First-principles data

We ran r²SCAN on the (010) surface of orthorhombic ordered Sn0.5Si0.5O2 in P21212 (4.9 Å film) and found that its VBM depth below vacuum is 8.43 eV.
When a sheet of ZrPt3Se8 is calculated with HSE06@PBE, the VBM depth below vacuum is 5.75 eV.
When the (100) surface of ZrO2 in Pca21 (7.8 Å film) is calculated with r²SCAN, the VBM depth below vacuum is 7.65 eV.
When the (100) surface of AuPS4 in I-4 (6.6 Å film) is calculated with vdW-DF-cx, the VBM depth below vacuum is 6.26 eV.
When a sheet of InS in R3m (4 layers) is calculated with revPBE+D3(BJ) (remark: doubtful), the VBM depth below vacuum is 5.77 eV.
When a sheet of Bi2Sb4Te5Se4 is calculated with HSE (remark: doubtful), the VBM depth below vacuum is 5.61 eV.
When the (110) surface of monoclinic HfMoN2O2 in C2/m (7.5 Å film) is calculated with HSE06@PBE, the VBM depth below vacuum is 7.41 eV.
We ran r²SCAN on the (100) surface of orthorhombic Ga2AlAsSb2 in Imm2 (6.4 Å film) and found that its VBM depth below vacuum is 4.91 eV.
When a (11-20) thin film of ordered InP0.5Sb0.5 (about 9 Å thick ({110} on the underlying cubic axes), with Bi for the outermost Sb) is calculated with rVV10, the VBM depth below vacuum is 4.69 eV.
We ran PBE+D3(BJ) on the (010) surface of orthorhombic InGaAlSb3 in Imm2 (4.4 Å film) and found that its VBM depth below vacuum is 4.85 eV.
When the (11-20) surface of trigonal ordered Mg0.5Zn0.5S0.5Se0.5 in P3m1 (8.1 Å film) is calculated with RPBE, the VBM depth below vacuum is 6.02 eV.
We ran rev-vdW-DF2 on an isolated sheet of rhombohedral thallium(I) oxide in R-3m (4 layers) and found that its VBM depth below vacuum is 4.89 eV.
When the (11-20) surface of trigonal ordered Mg0.5Zn0.5O in P3m1 (4.9 Å film) is calculated with GGA-PBE, the VBM depth below vacuum is 5.71 eV.
We ran HSE06@PBE on a sheet of ReAg2Cl6 in R-3 (2 layers) and found that its VBM depth below vacuum is 7.20 eV.
When the (010) surface of orthorhombic LiCaN in Pnma (5.4 Å film) is calculated with TPSS, the VBM depth below vacuum is 3.19 eV.
When the (11-20) surface of CdHgZn3S5 in R3m (3.9 Å film) is calculated with GGA-PBE, the VBM depth below vacuum is 5.99 eV.
When ZnS (phase not stated) is measured, the ionisation energy is 7.5 eV (photothreshold). We ran GGA-PBE on the (11-20) surface of wurtzite zinc sulfide in P63mc (7.7 Å film) and found that its VBM depth below vacuum is 6.24 eV.
When the (11-20) surface of rhombohedral ordered Ga0.5Al0.5Sb0.25As0.75 in R3m (8.3 Å film) is calculated with r²SCAN, the VBM depth below vacuum is 5.25 eV.
We ran HSE06@PBE on an isolated sheet of orthorhombic ordered Sn0.5Ge0.5Se in Pmc21 (2 layers) (remark: doubtful) and found that its VBM depth below vacuum is 5.01 eV.
We ran LDA on the (11-20) surface of trigonal In3P2As in P3m1 (4.2 Å film) and found that its VBM depth below vacuum is 5.44 eV.
In experiments on BaO (Fm-3m), the ionisation energy is 5 eV (photoemission threshold). When the (110) surface of rock-salt barium oxide (11.7 Å film) is calculated with GGA-PBE, the VBM depth below vacuum is 2.68 eV.
When the (010) surface of monoclinic RbAgHfTe3 in P21/m (12.5 Å film) is calculated with GGA-PBEsol, the VBM depth below vacuum is 4.69 eV.
When an isolated sheet of monoclinic BiSb3Se3Te3 in Cm (2 layers) is calculated with r2SCAN+D3(BJ), the VBM depth below vacuum is 5.13 eV.
When a (11-20) film of Ga2PSb (about 8 Å thick ({110} on the underlying cubic axes), with Bi for the outermost Sb) is calculated with HSE, the VBM depth below vacuum is 4.91 eV.
When the (110) surface of BC8 silicon (14.1 Å film, hydrogen-capped) is calculated with HSE, the VBM depth below vacuum is 4.56 eV.
In the lab, CdF2 (Fm-3m) shows an ionisation energy of 11.7 eV (photoemission threshold, UPS). When the (110) surface of fluorite cadmium fluoride in Fm-3m (21.0 Å film) is calculated with GGA-PBEsol, the VBM depth below vacuum is 7.37 eV.
We ran GGA-PBE on the (11-20) surface of rhombohedral ordered CdS0.2Te0.8 in R3m (9.2 Å film) and found that its VBM depth below vacuum is 5.43 eV.
Experimentally, HgS (phase not stated) has an ionisation energy of 5.9 eV (photoelectric threshold). We ran HSE on the (110) surface of beta-mercury sulfide (14.6 Å film) and found that its VBM depth below vacuum is 6.02 eV.
Measurements on In2O3 (Ia-3) find an ionisation energy of 8.15 eV. When the (0001) surface of corundum-type indium oxide (4.8 Å film) is calculated with PBE+D3(BJ), the VBM depth below vacuum is 5.60 eV.
When a sheet of ZrSSe in P3m1 (1 layer) is calculated with LDA (remark: doubtful), the VBM depth below vacuum is 5.87 eV.
When an isolated sheet of 2H-cadmium iodide in P-3m1 (2 layers) is calculated with PBE+D3(BJ), the VBM depth below vacuum is 6.25 eV.
When the (11-20) surface of trigonal ordered Cd0.25Zn0.75O in P3m1 (6.7 Å film) is calculated with PBEsol+D3, the VBM depth below vacuum is 5.76 eV.